Calculated properties

Crystal  Space group  Case  Functional  Remark  Result
Cu3TaSe2S2  Cmm2  +1% biaxial strain in the (001) plane  LDA  -  energy relative to the unstrained cell 1.334 meV/atom; mean in-plane stress, positive in tension 1.148 GPa
Bi4O4Cl3Br  Amm2  under biaxial strain of -3% in the (001) plane  SevenNet-0+D3(BJ) (machine-learned potential)  -  energy relative to the unstrained cell 14.73 meV/atom; mean in-plane stress, positive in tension -4.254 GPa
Ga4SbAs2P  P-42m  (001) plane strained biaxially by +3%, remaining dimensions unchanged  PBEsol  -  energy relative to the unstrained cell 18.29 meV/atom; mean in-plane stress, positive in tension 3.898 GPa
ordered Zr0.5Ti0.5O2  I-4m2  under biaxial strain of +1% in the (001) plane  PET-OMat-S+D3(BJ) (machine-learned potential)  -  energy relative to the unstrained cell 2.172 meV/atom; mean in-plane stress, positive in tension 2.686 GPa
SnGe2Si3N8  C2/m  uniaxial [100] strain of +1.2%  PBEsol  -  energy relative to the unstrained cell 1.932 meV/atom; uniaxial stress, positive in tension 5.350 GPa
YSc2InN4  I-4m2  uniaxial [110] strain of -2%  PBEsol  -  energy relative to the unstrained cell 5.134 meV/atom; uniaxial stress, positive in tension -6.555 GPa
triclinic CaGe2O5  -  uniaxial [010] strain of +3%  rigid-ion Morse (force field)  doubtful  energy relative to the unstrained cell 3.841 meV/atom; uniaxial stress, positive in tension 3.608 GPa
tetragonal lanthanum oxychloride  -  under biaxial strain of -1.5% in the (001) plane  CHGNet 0.3.0+D3(BJ) (machine-learned potential)  -  energy relative to the unstrained cell 2.355 meV/atom; mean in-plane stress, positive in tension -1.387 GPa
Sc6InN7  R-3m  (0001) plane strained biaxially by +3%, remaining dimensions unchanged  PBEsol  doubtful  energy relative to the unstrained cell 30.90 meV/atom
Ba2SrTi3O9  Pmm2  +2% uniaxial strain along [010], other dimensions held  r²SCAN  -  energy relative to the unstrained cell 4.546 meV/atom; uniaxial stress, positive in tension 5.579 GPa
ZrGeSi2O8  I-4  +1.5% biaxial strain in the (001) plane, other dimensions held  SevenNet-0+D3(BJ) (machine-learned potential)  -  energy relative to the unstrained cell 6.784 meV/atom; mean in-plane stress, positive in tension 7.561 GPa
ilmenite-type lithium metaarsenate  -  under biaxial strain of +1.6% in the (0001) plane  PBEsol  -  energy relative to the unstrained cell 5.692 meV/atom; mean in-plane stress, positive in tension 6.259 GPa
Li2NbBiO6  R3  +1% biaxial strain in the (0001) plane  CHGNet 0.3.0 (machine-learned potential)  -  energy relative to the unstrained cell 1.027 meV/atom; mean in-plane stress, positive in tension 1.055 GPa
c-boron nitride  -  under biaxial strain of +3% in the (111) plane  PBE  -  energy relative to the unstrained cell 31.50 meV/atom; mean in-plane stress, positive in tension 26.84 GPa
ordered Ge0.625Si0.375  Cm  under biaxial strain of +2% in the (001) plane  GFN1-xTB (tight binding)  -  energy relative to the unstrained cell 7.122 meV/atom; mean in-plane stress, positive in tension 2.364 GPa
In5AlN6  P-4m2  under biaxial strain of +2.25% in the (001) plane  PET-OMAD-S (machine-learned potential)  -  energy relative to the unstrained cell 6.122 meV/atom; mean in-plane stress, positive in tension 2.929 GPa
rock salt lanthanum phosphide  -  under +1.2% shear between [110] and [001]  AM05  -  energy relative to the unstrained cell 0.426 meV/atom; shear stress 0.424 GPa
NaSnP  P63mc  +3% biaxial strain in the (10-10) plane  r²SCAN  -  energy relative to the unstrained cell 9.825 meV/atom; mean in-plane stress, positive in tension 1.927 GPa
Ge2OF2  C2/m  -1% biaxial strain in the (001) plane  vdW-DF-cx  -  energy relative to the unstrained cell 0.313 meV/atom; mean in-plane stress, positive in tension -0.335 GPa
zinc blende aluminum nitride  -  under biaxial strain of +1.6% in the (110) plane  PBE  -  energy relative to the unstrained cell 7.295 meV/atom; mean in-plane stress, positive in tension 6.856 GPa
Nb3CN2  P-3m1  (0001) plane strained biaxially by +2.4%, remaining dimensions unchanged  PET-MAD-S 1.6 (machine-learned potential)  -  energy relative to the unstrained cell 22.05 meV/atom; mean in-plane stress, positive in tension 13.16 GPa
ordered Ga0.25Al0.75As  P-3m1  under biaxial strain of -1.2% in the (11-20) plane  PET-MAD-S 1.6 (machine-learned potential)  -  energy relative to the unstrained cell 2.020 meV/atom; mean in-plane stress, positive in tension -1.574 GPa
InGaN2  P-4m2  -1% biaxial strain in the (001) plane  PBE  -  energy relative to the unstrained cell 1.641 meV/atom; mean in-plane stress, positive in tension -1.881 GPa
BST50 (BaSrTi2O6)  P4/mmm  uniaxial [001] strain of -1.5%  rigid-ion Morse (force field)  -  energy relative to the unstrained cell 1.386 meV/atom; uniaxial stress, positive in tension -2.391 GPa